Calculated properties

HgMgS2 (space group Pmn2_1)
functional: DFT-PBEsol
remark: doubtful
hole effective mass m_h* harmonically averaged over directions: 0.637 m0

In2S5Te (space group P1)
functional: DFT-PBEsol
remark: doubtful
hole effective mass m_h* harmonically averaged over directions: 1.841 m0

GeHf2O8Sn (space group I-4m2)
functional: DFT-HSE06
hole effective mass m_h* harmonically averaged over directions: 1.476 m0
ΔE_mix vs. I41/amd HfGeO4 and I41/amd HfSnO4: 10.76 meV/atom

CaSn2S5 (space group Pmmn)
functional: r2SCAN+rVV10
hole effective mass m_h* harmonically averaged over directions: 0.815 m0

ZrSSe (space group P2/m), sheet, 3 layers
functional: rVV10
hole effective mass m_h* harmonically averaged over directions: 0.199 m0

CsRbScAgF6 (space group R3)
functional: BEEF-vdW
remark: doubtful
hole effective mass m_h* harmonically averaged over directions: 2.712 m0

aluminum monoselenide (AlSe) (space group Cmcm)
functional: rev-vdW-DF2
hole effective mass m_h* harmonically averaged over directions: 0.400 m0

AlGaSb2 (space group Pmn2_1)
functional: MS1
hole effective mass m_h* harmonically averaged over directions: 0.148 m0

GaInO4Pb (space group Imma)
functional: DFT-PBEsol
hole effective mass m_h* harmonically averaged over directions: 0.848 m0

Al3GaO4 (space group C2)
functional: AK13
hole effective mass m_h* harmonically averaged over directions: 1.128 m0

At2Cd (space group R-3m), two-dimensional structure, 1L
functional: LAK
hole effective mass m_h* harmonically averaged over directions: 0.507 m0

Ge3S4Se4Sn (space group P1)
functional: TM
hole effective mass m_h* harmonically averaged over directions: 0.565 m0

InGaSe2 (space group C2/m)
functional: r2SCAN+D3(BJ)
hole effective mass m_h* harmonically averaged over directions: 0.274 m0

Rh4ScTe4Y3 (space group P-43m)
functional: DFT-r2SCAN
hole effective mass m_h* harmonically averaged over directions: 0.167 m0
ΔE_mix vs. F-43m ScRhTe and F-43m YRhTe: 5.981 meV/atom

Cs2TiClBr5 (space group I4mm)
functional: r2SCAN+SOC
hole effective mass m_h* harmonically averaged over directions: 1.533 m0

Cd2Mg2Se3Te (space group R3m)
functional: DFT-PBEsol
hole effective mass m_h* harmonically averaged over directions: 0.284 m0
modulus of rigidity (Hill average): 14.37 GPa
E_Hill: 39.03 GPa
single-crystal elastic constant C11: 70.91 GPa
single-crystal elastic constant C12: 36.69 GPa

OPoTh (space group P4/nmm)
functional: optPBE-vdW
hole effective mass m_h* harmonically averaged over directions: 0.305 m0

HfMg3N6Ti2 (space group C2/m)
functional: WC
hole effective mass m_h* harmonically averaged over directions: 0.417 m0

Li2O4PbRb2 (space group C2/m)
functional: DFT-r2SCAN
hole effective mass m_h* harmonically averaged over directions: 2.216 m0

CaHPZn (space group P6_3mc)
functional: DFT-r2SCAN
hole effective mass m_h* harmonically averaged over directions: 0.415 m0

LaMgNO (space group Pmc2_1)
functional: vdW-DF2
remark: doubtful
hole effective mass m_h* harmonically averaged over directions: 1.234 m0

As2S2Se (space group P2_1/c), two-dimensional structure, 2L
functional: DFT (LDA)
hole effective mass m_h* harmonically averaged over directions: 1.423 m0

Lu3O4S3Y (space group Amm2)
functional: DFT-r2SCAN
hole effective mass m_h* harmonically averaged over directions: 0.811 m0
ΔE_mix vs. Amm2 Y4S3O4 and Amm2 Lu4S3O4: 5.749 meV/atom

BaNb2O8Zr (space group P-3m1)
functional: HLE16
remark: doubtful
hole effective mass m_h* harmonically averaged over directions: 3.603 m0